Simulation summary

## orthorhombic CaGe (space group Cmcm)
GGA-PBEsol results
frequency of the lowest Γ-point optical mode (negative values denote imaginary frequencies): 91.06 cm-1

## tetragonal Zr2TaIn (space group P4/mmm)
GGA-PBEsol results
frequency of the lowest Γ-point optical mode (negative values denote imaginary frequencies): 117.2 cm-1
phonon contribution to the basal-plane electrical resistivity at room temperature: 38.36 μΩ-cm
ρ_ph(300 K) along c: 119.4 μΩ-cm
electron-phonon interaction constant lambda: 0.876
mean free path l_e of conduction electrons at room temperature: 2.457 nm

## Hf2SnGeO8 (space group Cmmm)
r²SCAN results
frequency of the lowest Γ-point optical mode (negative values denote imaginary frequencies): 83.47 cm-1
orientation-averaged phonon thermal conductivity at room temperature: 21.86 W/mK
Tr(κ_L)/3 at room temperature with zero isotopic mass variance: 22.15 W/mK

## CuSi2P3 (space group Imm2), -1% biaxial strain in the (100) plane
GGA-PBEsol results
frequency of the lowest Γ-point optical mode (negative values denote imaginary frequencies): 83.10 cm-1
orientation-averaged phonon thermal conductivity at room temperature: 28.00 W/mK
Tr(κ_L)/3 at room temperature with zero isotopic mass variance: 28.45 W/mK

## tetragonal Ta2W2Mo (space group I4mm), +3% uniaxial strain along [100], other dimensions held
SevenNet-l3i5 (machine-learned potential) results
frequency of the lowest Γ-point optical mode (negative values denote imaginary frequencies): 76.31 cm-1

## cubic hafnium disulphide (HfS2) (space group Fd-3m)
rVV10 results
frequency of the lowest Γ-point optical mode (negative values denote imaginary frequencies): 45.56 cm-1
orientation-averaged phonon thermal conductivity at room temperature: 3.979 W/mK
Tr(κ_L)/3 at room temperature with zero isotopic mass variance: 3.991 W/mK

## hexagonal phosphorus(V) fluoride (PF5) (space group P63/mmc), at 1 GPa
PET-MAD-S 1.6+D3(BJ) (machine-learned potential) results
frequency of the lowest Γ-point optical mode (negative values denote imaginary frequencies): 55.70 cm-1

## hcp ruthenium metal (space group P63/mmc), +3% uniaxial strain along [11-20], other dimensions held
GFN1-xTB (tight binding) results
frequency of the lowest Γ-point optical mode (negative values denote imaginary frequencies): 146.2 cm-1

## tetragonal HfPtPdCu (space group I-4m2)
optB88-vdW results
frequency of the lowest Γ-point optical mode (negative values denote imaginary frequencies): 119.9 cm-1

## monoclinic KCuH2 (space group C2/m), +3% uniaxial strain along [001]
GGA-PBEsol results
frequency of the lowest Γ-point optical mode (negative values denote imaginary frequencies): 64.15 cm-1
ε_∞ (isotropic average): 4.572
direction-averaged n(0): 2.138

## orthorhombic Ga4NP2As (space group Pmm2)
r²SCAN results
frequency of the lowest Γ-point optical mode (negative values denote imaginary frequencies): 79.31 cm-1

## orthorhombic Ca2Pd4SiGeSb2 (space group Amm2), on the lattice of Ca2Pd4SiGeAs2
GGA-PBEsol results
frequency of the lowest Γ-point optical mode (negative values denote imaginary frequencies): 44.02 cm-1